First-principles data

Within DFT (PBE), BaCa(CO3)2 in P21/m is found to have an energy of formation of -2.27 eV per atom.
aragonite-type PbCO3 was studied in r²SCAN+rVV10, where its shear modulus equals 24 GPa and its Young's modulus equals 65 GPa.
Within r2SCAN meta-GGA, Cs2Fe2O3Se in P63mc, #186 is found to have a density of 4.41 g/cm³ and a cohesive energy of 4.31 eV/atom.
SrMg2Ge2 in I4/mmm, #139 was studied in r2SCAN meta-GGA, where its energy of formation equals -0.53 eV per atom.